crystal & symmetry & case & observed & theory & remark & result \\
\hline
In2 Ti1 Zn1 & No. 123 & - & - & DFT-PBEsol & without LO-TO splitting & maximum zone-center phonon frequency (no LO-TO splitting) 240 cm-1 \\
Al2 Ti2 W1 & No. 12 & +2.4% (001) biaxial strain & - & PET-OMat-S (machine-learned potential) & - & volume 16.6 Å^3/atom \\
Ba1 Cu2 O2 & No. 141 & - & - & B3PW91 & - & computed minimum direct energy gap 3.050 eV \\
Ge1 Se1 Ta2 Te1 & No. 156 & - & - & rev-vdW-DF2 & - & electronic density of states near the Fermi level (within about 0.2 eV) 0.322 states/eV per atom; isotropic shear modulus μ (Hill approximation) 27.88 GPa; VRH Young's modulus 70.67 GPa; c$_{11}$ 126.9 GPa; c$_{12}$ 35.75 GPa; c$_{13}$ 24.03 GPa \\
AgIn4 & R-3m & - & - & DFT-r2SCAN & - & electronic density of states near the Fermi level (within about 0.2 eV) 0.433 states/eV per atom \\
Al1 In1 Ir2 O8 & No. 2 & - & - & MGGAC & - & electronic density of states near the Fermi level (within about 0.4 eV) 0.382 states/eV per atom \\
Ti2S & P63/mmc & - & Ti2S (Pnnm): band gap = 0 eV (metallic, no gap) & DFT-HSE06 & - & computed band gap 0.00 eV \\
Ag1 Cu2 Ru5 & No. 8 & - & - & PET-OMat-S (machine-learned potential) & - & isotropic shear modulus μ (Hill approximation) 76.86 GPa; VRH Young's modulus 204.3 GPa; Voigt-Reuss-Hill Poisson ratio ν$_{VRH}$ 0.329; longitudinal sound speed in the polycrystalline material 5.214 km/s; aggregate shear-wave velocity V$_{S}$ 2.633 km/s; elastic Debye temperature θ$_{D}$ 365.9 K \\